Simulation summary

| Compound | System | Functional | Result |
|---|---|---|---|
| gaseous NbO2F | name: fluorodioxoniobium | ωB97X-D3(BJ) | Nb–O distance (center to ligand) 1.702 Å; Nb–F separation 1.909 Å; F-Nb-O bond angle 116 °; O–Nb–O angle 108 ° |
| gas-phase protolytic ligand exchange between NbCl5 and CH3CH(CH3)OH forming Nb(CH3CH(CH3)O)Cl4 and HCl | - | ωB97X-D3(BJ) | Nb-O distance (new bond, first product) 1.80 Å; Mayer bond order (MBO) of the newly formed Nb–O bond in the first product 1.22; first product's Hirshfeld charge on niobium 0.80 e; H–Cl internuclear separation for the new bond in the second-listed product 1.28 Å; Mayer bond order of the second product's new hydrogen–chlorine bond 0.99 |
| third transition state for Nb–O bond cleavage in NbO(OH)2-ONbO(OH)2 (Nb2O5 cluster model) by HCl in water | 3 further explicit waters, etchant at 1 mol/L, its parts already together, a path on which the metal first binds the new group; at this point: Nb-O breaks | B3LYP-D4/C-PCM | length of the Nb–O bond to the leaving group 3.019 Å; magnitude of the unstable-mode frequency 79 cm-1 |
| gaseous NbOBr3⁻ | doublet, anion of: tribromooxoniobium | ωB97X-D3(BJ) | Nb–O separation 1.692 Å; Nb–Br distance (center to ligand) 2.534 Å; narrowest Br–Nb–Br angle 98 °; θ_max(Br–Nb–Br) 111 °; smallest Br–Nb–O bond angle 109 °; max. bond angle Br-Nb-O 117 ° |
| gaseous Nb(OH)4⁺ | singlet, cation of: tetrahydroxoniobium | ωB97X-D3(BJ) | Nb–O distance (center to ligand) 1.814 Å; narrowest O–Nb–O angle 109 °; θ_max(O–Nb–O) 110 ° |
| gaseous Nb(OH)4 | name: tetrahydroxoniobium | ωB97X-D3(BJ) | Nb–O distance (center to ligand) 1.912 Å; narrowest O–Nb–O angle 99 °; θ_max(O–Nb–O) 130 ° |
| aqueous NbO(OH)2-ONbO(OH)2 | before any attack on the bond shown by the dash | B3LYP-D4/C-PCM | length of the Nb–O bond to the leaving group 1.918 Å |
| the gas-phase protolysis NbF5 + CH3OH → Nb(CH3O)F4 + HF | - | ωB97X-D3(BJ) | Nb-O distance (new bond, first product) 1.83 Å; Mayer bond order (MBO) of the newly formed Nb–O bond in the first product 1.09; first product's Hirshfeld charge on niobium 1.10 e; H–F internuclear separation for the new bond in the second-listed product 0.93 Å; Mayer bond order of the second product's new hydrogen–fluorine bond 0.97 |
| the gas-phase protolysis NbI5 + HCOOH → Nb(HCOO)I4 + HI | - | ωB97X-D3(BJ) | Nb-O distance (new bond, first product) 2.15 Å; Mayer bond order (MBO) of the newly formed Nb–O bond in the first product 1.11; first product's Hirshfeld charge on niobium 0.58 e; H–I internuclear separation for the new bond in the second-listed product 1.61 Å; Mayer bond order of the second product's new hydrogen–iodine bond 0.99 |
| gaseous NbO(NH2)3⁺ | doublet, cation of: triamidooxoniobium | ωB97X-D3(BJ) | Nb–O separation 1.671 Å; center-to-ligand d_min(Nb–N) 1.950 Å; center-to-ligand d_max(Nb–N) 2.195 Å; narrowest N–Nb–N angle 104 °; θ_max(N–Nb–N) 119 °; smallest N–Nb–O bond angle 103 ° |
| gaseous Nb(OEt)2 | name: diethoxoniobium | ωB97X-D3(BJ) | Nb–O distance (center to ligand) 1.891 Å; O–Nb–O angle 178 ° |
| intermediate in the aqueous cleavage of the Nb-O bond of NbO(OH)2-ONbO(OH)2 (a cluster model of Nb2O5) by HF with H3O⁺ | 3 further explicit waters, etchant at 1 mol/L, its parts already together, a path on which the metal first binds the new group; at this point: with the bond whole and a new group other than water on the metal | B3LYP-D4/C-PCM | length of the Nb–O bond to the leaving group 2.073 Å; niobium–fluorine distance in the new bond 1.933 Å; angle of the new bond relative to the bond to the leaving group 155 ° |
| gaseous NbOBr2⁻ | triplet, anion of: dibromooxoniobium | ωB97X-D3(BJ) | Nb–O separation 1.707 Å; Nb–Br distance (center to ligand) 2.571 Å; Br–Nb–Br angle 122 °; Br-Nb-O bond angle 119 ° |
| gaseous NbOBr3⁺ | doublet, cation of: tribromooxoniobium | ωB97X-D3(BJ) | Nb–O separation 1.650 Å; center-to-ligand d_min(Nb–Br) 2.365 Å; center-to-ligand d_max(Nb–Br) 2.483 Å; narrowest Br–Nb–Br angle 73 °; θ_max(Br–Nb–Br) 122 °; smallest Br–Nb–O bond angle 111 ° |
| gaseous NbOBr2⁺ | singlet, cation of: dibromooxoniobium | ωB97X-D3(BJ) | Nb–O separation 1.646 Å; Nb–Br distance (center to ligand) 2.348 Å; Br–Nb–Br angle 110 °; Br-Nb-O bond angle 107 ° |
| gaseous Nb(OH)2⁻ | triplet, anion of: dihydroxoniobium | ωB97X-D3(BJ) | Nb–O distance (center to ligand) 1.921 Å; O–Nb–O angle 179 ° |
| gas-phase formation of Nb(CH3O)Cl4 and HCl from NbCl5 and CH3OH by protonolysis | - | ωB97X-D3(BJ) | Nb-O distance (new bond, first product) 1.83 Å; Mayer bond order (MBO) of the newly formed Nb–O bond in the first product 1.13; first product's Hirshfeld charge on niobium 0.78 e; H–Cl internuclear separation for the new bond in the second-listed product 1.28 Å; Mayer bond order of the second product's new hydrogen–chlorine bond 0.99 |
| third intermediate in the aqueous cleavage of the Nb-O bond of NbO(OH)2-ONbO(OH)2 (a cluster model of Nb2O5) by H3PO4 | 3 further explicit waters, etchant at 1 mol/L, a path on which the metal first binds the new group; at this point: with the bond whole and a new group other than water on the metal | B3LYP-D4/C-PCM | length of the Nb–O bond to the leaving group 2.036 Å |
| gaseous Nb(OMe)3 | name: trimethoxoniobium | ωB97X-D3(BJ) | Nb–O distance (center to ligand) 1.853 Å; O–Nb–O angle 120 ° |
| gas-phase formation of Nb(CH3O)Br4 and HBr from NbBr5 and CH3OH by protonolysis | - | ωB97X-D3(BJ) | Nb-O distance (new bond, first product) 1.82 Å; Mayer bond order (MBO) of the newly formed Nb–O bond in the first product 1.15; first product's Hirshfeld charge on niobium 0.68 e; H–Br internuclear separation for the new bond in the second-listed product 1.42 Å; Mayer bond order of the second product's new hydrogen–bromine bond 0.99 |
| second transition state in the aqueous cleavage of the Nb-O bond of NbO(OH)2-ONbO(OH)2 (a cluster model of Nb2O5) by H2O2 (keeping its O-O bond) | 3 further explicit waters, etchant at 1 mol/L, a path on which the metal first binds the new group; at this point: H transfer | B3LYP-D4/C-PCM | length of the Nb–O bond to the leaving group 2.138 Å; magnitude of the unstable-mode frequency 445 cm-1 |
| NbO(OH)2-ONbO(OH)2 cluster model of Nb2O5 in the second intermediate state of niobium–oxygen bond scission by HF2⁻ in water | 3 further explicit waters, etchant at 1 mol/L, a path on which the metal first binds the new group; at this point: with the bond whole and a new group other than water on the metal | B3LYP-D4/C-PCM | length of the Nb–O bond to the leaving group 1.947 Å |